At the BEEF-vdW level, a (112̄0)-oriented surface of Sc₂PBi (space group R3̄m, no. 166) (5.7 Å thin film) shows a N(E) within ~0.2 eV of EF of 0.719 states/eV per atom.
According to vdW-DF2, an Al(Si) center (site 5 of 5) in W₃Si₅C₈ (space group Cm, no. 8) (1 of 10 replaced) (remark: doubtful: it includes the strain energy of another functional's geometry) has a substitution energy E_sub of -0.72 eV.